When Co2SnP in Pmmn is calculated with r²SCAN, the worst-axis resistivity scaling figure of merit ρ0 × λ is 24.4 ×10⁻¹⁶ Ω m².
We ran r²SCAN on Zr2Pt4Zn3 in C2/m and found that its real permittivity ε′ at 633 nm is -0.22 and its ε2 at 633 nm is 24.
We ran r²SCAN on Gd2S3 in Pnma and found that its incompressibility is 82 GPa.
When Tm6Cu16Al7 in No. 225 is calculated with r²SCAN, the interband part of Im ε(ω) at a photon energy of 0.5 eV is 121, the interband part of Im ε(ω) at a photon energy of 0.75 eV is 79, the interband part of Im ε(ω) at a photon energy of 1 eV is 55, the interband part of Im ε(ω) at a photon energy of 1.25 eV is 39, the interband part of Im ε(ω) at a photon energy of 1.5 eV is 24 and the interband part of Im ε(ω) at a photon energy of 2 eV is 15.